| formula | space group | theory | result |
|---|---|---|---|
| Ni₄Zn₃Ga₂ | #12 | r2SCAN | absorptive part of the interband relative permittivity at 3 eV 10; absorptive part of the interband relative permittivity at 5 eV 9.9 |
| VBe₁₂ | #139 | r2SCAN | absorptive part of the interband relative permittivity at 0.5 eV 46; absorptive part of the interband relative permittivity at 0.75 eV 48; absorptive part of the interband relative permittivity at 1 eV 32; absorptive part of the interband relative permittivity at 1.25 eV 25; absorptive part of the interband relative permittivity at 1.5 eV 19; absorptive part of the interband relative permittivity at 2 eV 16 |
| SrLa₃Ir₈ | #160 | r2SCAN | absorptive part of the interband relative permittivity at 3 eV 14; absorptive part of the interband relative permittivity at 5 eV 9.4 |
| GdPaRu₂ | #123 | r2SCAN | absorptive part of the interband relative permittivity at 0.5 eV 87; absorptive part of the interband relative permittivity at 0.75 eV 52; absorptive part of the interband relative permittivity at 1 eV 30; absorptive part of the interband relative permittivity at 1.25 eV 22; absorptive part of the interband relative permittivity at 1.5 eV 21; absorptive part of the interband relative permittivity at 2 eV 21 |
| LaMgAg2Al2 | P-3m1 | r2SCAN | absorptive part of the interband relative permittivity at 0.5 eV 55; absorptive part of the interband relative permittivity at 0.75 eV 43; absorptive part of the interband relative permittivity at 1 eV 31; absorptive part of the interband relative permittivity at 1.25 eV 20; absorptive part of the interband relative permittivity at 1.5 eV 17; absorptive part of the interband relative permittivity at 2 eV 14 |
| Mg₄Bi₃ | #220 | r2SCAN+rVV10 | absorptive part of the interband relative permittivity at 0.5 eV 36; absorptive part of the interband relative permittivity at 0.75 eV 21; absorptive part of the interband relative permittivity at 1 eV 20; absorptive part of the interband relative permittivity at 1.25 eV 14; absorptive part of the interband relative permittivity at 1.5 eV 20; absorptive part of the interband relative permittivity at 2 eV 25 |
| Ni₃PdTe₈ | #12 | r2SCAN+rVV10 | absorptive part of the interband relative permittivity at 3 eV 8.3; absorptive part of the interband relative permittivity at 5 eV 5.4 |
| Ba₂Zn₄GaSn₃ | #115 | r2SCAN | absorptive part of the interband relative permittivity at 0.5 eV 52; absorptive part of the interband relative permittivity at 0.75 eV 30; absorptive part of the interband relative permittivity at 1 eV 16; absorptive part of the interband relative permittivity at 1.25 eV 13; absorptive part of the interband relative permittivity at 1.5 eV 16; absorptive part of the interband relative permittivity at 2 eV 21 |
| HfNi₂Cu | #139 | r2SCAN | absorptive part of the interband relative permittivity at 3 eV 16; absorptive part of the interband relative permittivity at 5 eV 14 |
| Y3InN | P63/mmc | r2SCAN | absorptive part of the interband relative permittivity at 0.5 eV 23; absorptive part of the interband relative permittivity at 0.75 eV 16; absorptive part of the interband relative permittivity at 1 eV 23; absorptive part of the interband relative permittivity at 1.25 eV 31; absorptive part of the interband relative permittivity at 1.5 eV 20; absorptive part of the interband relative permittivity at 2 eV 15 |
| Ba2In2Bi2P | C2/m | r2SCAN+rVV10 | absorptive part of the interband relative permittivity at 3 eV 12; absorptive part of the interband relative permittivity at 5 eV 6.4 |
| LaYPtAu | Amm2 | r2SCAN | absorptive part of the interband relative permittivity at 0.5 eV 73; absorptive part of the interband relative permittivity at 0.75 eV 42; absorptive part of the interband relative permittivity at 1 eV 28; absorptive part of the interband relative permittivity at 1.25 eV 18; absorptive part of the interband relative permittivity at 1.5 eV 15; absorptive part of the interband relative permittivity at 2 eV 9.4 |
| BaPd₂InSi | #129 | r2SCAN | absorptive part of the interband relative permittivity at 0.5 eV 68; absorptive part of the interband relative permittivity at 0.75 eV 46; absorptive part of the interband relative permittivity at 1 eV 36; absorptive part of the interband relative permittivity at 1.25 eV 25; absorptive part of the interband relative permittivity at 1.5 eV 16; absorptive part of the interband relative permittivity at 2 eV 13 |
| La2Co2SnGeC | Cm | r2SCAN | absorptive part of the interband relative permittivity at 0.5 eV 35; absorptive part of the interband relative permittivity at 0.75 eV 26; absorptive part of the interband relative permittivity at 1 eV 24; absorptive part of the interband relative permittivity at 1.25 eV 24; absorptive part of the interband relative permittivity at 1.5 eV 21; absorptive part of the interband relative permittivity at 2 eV 16 |
| Nb₂VCo₉ | #123 | r2SCAN | absorptive part of the interband relative permittivity at 0.5 eV 30; absorptive part of the interband relative permittivity at 0.75 eV 27; absorptive part of the interband relative permittivity at 1 eV 28; absorptive part of the interband relative permittivity at 1.25 eV 40; absorptive part of the interband relative permittivity at 1.5 eV 51; absorptive part of the interband relative permittivity at 2 eV 50 |
| Nb₂ZnAl₃ | #194 | r2SCAN | absorptive part of the interband relative permittivity at 0.5 eV 62; absorptive part of the interband relative permittivity at 0.75 eV 42; absorptive part of the interband relative permittivity at 1 eV 24; absorptive part of the interband relative permittivity at 1.25 eV 22; absorptive part of the interband relative permittivity at 1.5 eV 23; absorptive part of the interband relative permittivity at 2 eV 22 |
| LaPt2Al2 | I4/mmm | r2SCAN | absorptive part of the interband relative permittivity at 3 eV 9.3; absorptive part of the interband relative permittivity at 5 eV 6.7 |
| Nb5GaP2 | I4/mcm | r2SCAN | absorptive part of the interband relative permittivity at 0.5 eV 76; absorptive part of the interband relative permittivity at 0.75 eV 49; absorptive part of the interband relative permittivity at 1 eV 34; absorptive part of the interband relative permittivity at 1.25 eV 29; absorptive part of the interband relative permittivity at 1.5 eV 27; absorptive part of the interband relative permittivity at 2 eV 22 |
| CaHfTaIr₂ | #119 | r2SCAN | absorptive part of the interband relative permittivity at 0.5 eV 51; absorptive part of the interband relative permittivity at 0.75 eV 38; absorptive part of the interband relative permittivity at 1 eV 30; absorptive part of the interband relative permittivity at 1.25 eV 15; absorptive part of the interband relative permittivity at 1.5 eV 14; absorptive part of the interband relative permittivity at 2 eV 13 |
| Mg₂AuZn | #123 | r2SCAN | absorptive part of the interband relative permittivity at 0.5 eV 47; absorptive part of the interband relative permittivity at 0.75 eV 62; absorptive part of the interband relative permittivity at 1 eV 55; absorptive part of the interband relative permittivity at 1.25 eV 62; absorptive part of the interband relative permittivity at 1.5 eV 28; absorptive part of the interband relative permittivity at 2 eV 11 |
| YNb₂Ga₂ | #139 | r2SCAN | absorptive part of the interband relative permittivity at 3 eV 21; absorptive part of the interband relative permittivity at 5 eV 8.0 |
| Nb₂Ru₃Ga | #65 | r2SCAN | absorptive part of the interband relative permittivity at 3 eV 29; absorptive part of the interband relative permittivity at 5 eV 15 |
| Pt₁₂AgZn₃ | #123 | r2SCAN | absorptive part of the interband relative permittivity at 3 eV 12; absorptive part of the interband relative permittivity at 5 eV 4.6 |
| YPtGa₃ | #107 | r2SCAN | absorptive part of the interband relative permittivity at 3 eV 13; absorptive part of the interband relative permittivity at 5 eV 8.1 |